Computed values

crystal, case, theory, remark, core-level O 1s binding-energy shift (relative to its element's mean in the defect-free film) [eV]
InGaZnO₄ in the amorphous phase, "O atom (neighbours Ga at 1.90 Å (which has 4 O), Ga at 1.90 Å (4 O), Zn at 2.09 Å (4 O), Zn at 2.20 Å (5 O); 2.72 Å from the defect) at an O vacancy (charge +2; the missing O was bonded to 1 Ga and 3 Zn; nearest metals Zn at 2.1 Å, Zn at 2.6 Å, Zn at 2.7 Å, Ga at 2.9 Å and In at 3.5 Å)", r2SCAN ΔSCF, "not checked against measurements; a learned potential made the glass; without the cell's charged background, about 0.2 eV higher per unit of positive charge", 0.29